MoHfN₂ (space group No. 164), +2% equibiaxial strain in (112̄0), other strain components zero; GGA-PBE; electronic DOS in a window of about ±0.2 eV centered on the Fermi energy: 0.292 states/eV per atom; energy relative to the unstrained structure: 19.38 meV/atom; ⟨σ_∥⟩ (tension positive): 13.66 GPa
In5N2P3 (space group Imm2); GGA-PBEsol; d_max from P to its first coordination shell: 2.553 Å
TiNiAl2 (space group Pmc21), +3% biaxial strain in the (100) plane; GGA-PBE; average volume per atom: 15.0 A^3/atom
NiPt₂Co (space group No. 47); DFT-LDA; net magnetization: 0.75 μB per atom
KLaTi2O6 (space group Amm2), +1% biaxial strain in the (001) plane, other dimensions held; GGA-PBEsol; energy relative to the unstrained structure: 3.062 meV/atom; ⟨σ_∥⟩ (tension positive): 4.052 GPa
CrKAs₂O₇ (space group No. 5), (001) biaxial strain, ε = -3%; GGA-PBEsol (remark: doubtful: the cells may differ in a second way, such as a distortion that only some of them made, so their differences needn't come from the stated change); a: 7.467 Å; cell length c: 7.866 Å; calculated density: 3.040 g/cc; nearest-neighbor distance averaged over all atoms: 1.819 Å; minimum first-shell distance around O: 1.697 Å; d_max from O to its first coordination shell: 1.786 Å
InSe, free-standing 2D crystal, both in-plane lattice constants changed by +1.2%; rSCAN; theoretical lowest direct band-gap energy E_dir: 1.662 eV
Si₂P₂O (space group No. 139); GGA-PBE; electronic DOS in a window of about ±0.2 eV centered on the Fermi energy: 0.207 states/eV per atom
TiHf₃O₈ (space group No. 121); GGA-PBEsol (remark: doubtful: it includes the strain energy of another functional's geometry); ΔE_f: -3.53 eV per atom
InSeBr (space group Pnma); MS2 (remark: doubtful: it includes the strain energy of another functional's geometry); ΔE_f: -0.66 eV per atom
YSc₃B₂N₆ (space group No. 8), (100) biaxial strain, ε = -2%; GGA-PBEsol; electron band mass: 1.13 m_e
In₄Se₃S (space group No. 156); DFT-LDA; ΔE_f: -0.50 eV per atom